[HISS] IrCo5Al6 (space group Cmmm), (010) surface, 12.1 Å film (remark: doubtful: it includes the strain energy of another functional's geometry): specific surface energy = 2.64 J/m2
[PBEsol] Co-Ni-Pd compound Co₆NiPd (space group Pmm2): density of electronic states g(E) within roughly 0.4 eV on either side of the Fermi level = 1.005 states/eV per atom, spin polarisation of the electronic states near the Fermi level = -56.54 %, largest local magnetic moment (spin contribution) = 1.706 μB, energy relative to the composition-weighted average of Co₃Ni and Co₃Pd in their P-6m2 forms = 0.752 meV atom⁻¹
[PBEsol] Mo-W-Ru-Cu compound MoW₃Ru₁₀Cu₂ (space group Imm2): density of electronic states g(E) within roughly 0.4 eV on either side of the Fermi level = 0.767 states/eV per atom, Voigt–Reuss–Hill shear modulus = 153.9 GPa, E_Hill = 397.6 GPa, highest phonon frequency at q = 0 for the cell used in the calculation = 267.2 cm⁻¹, energy relative to the composition-weighted average of W₂Ru₅Cu and Mo₂Ru₅Cu in their Amm2 forms = 0.042 meV atom⁻¹, ν_VRH = 0.291
[rMS-RPBEl] scandium titanium nitride (Sc₅Ti₃N₈) (space group R-3m): density of electronic states g(E) within roughly 0.4 eV on either side of the Fermi level = 0.249 states/eV per atom
[PET-OMAD-S (machine-learned potential)] La3Pd2Si2N3 (space group I4/mmm): elastic constant C11 = 189.5 GPa, elastic constant C12 = 79.51 GPa, elastic constant C13 = 92.30 GPa, elastic constant C33 = 321.5 GPa, elastic constant C44 = -21.97 GPa
[PBEsol] calcium manganese nickel germanide (Ca₂MnNi₄Ge₃) (space group C222), Sr-on-Ca substitution (Sr_Ca), 1/6 substitution (remark: not the ground state): length of lattice vector a = 5.650 Å, lattice constant b = 5.653 Å, unit-cell edge length c = 9.931 Å, doped-site bond distance d_avg, averaged over the 16 nearest neighbours = 3.146 Å, volume change per atom = 1.208 %
[r2SCAN] Ru6Pt (space group R-3m), (11-20) surface, 6.7 Å film: work function = 4.51 eV
[HSE06] indium gallium aluminum antimonide (In₃Ga₂AlSb₆) (space group P-4m2), Sn-on-Ga substitution (Sn_Ga), 1/4 substitution: calculated largest gap near E_F = 0.221 eV, calculated E_LUMO − E_HOMO = 0.000 eV
[HSE06] manganese aluminum (space group P4/mmm), Ga-on-Al substitution (Ga_Al), 5% Ga-doped (remark: doubtful: it relaxed to a cell whose proportions differ from the given one's by over 8%): density of electronic states g(E) within roughly 0.4 eV on either side of the Fermi level = 0.390 states/eV per atom, spin polarisation of the electronic states near the Fermi level = -44.00 %, total spin magnetic moment of the cell = 73.7 μB, largest local magnetic moment (spin contribution) = 3.977 μB
[PBEsol+DMFT] Ta-Mn-Ir-Rh compound TaMnIrRh (space group I-4m2), neutral Mn vacancy (V_Mn), calculated in a cell of 32 atoms: maximum long-time d-shell magnetic moment in the paramagnetic phase = 3.477 μB, largest equal-time local magnetic moment of any d shell = 3.665 μB
[r2SCAN] HfZr3Ta2N6 (space group Cm), O substituting for N (next to 2 Hf, 2 Ta and 2 Zr), 1 in 18: density of electronic states g(E) within roughly 0.4 eV on either side of the Fermi level = 0.339 states/eV per atom
[r2SCAN] Tb₂Fe₂CSi₂ (space group C2/m): volume per atom = 15.3 Å³/atom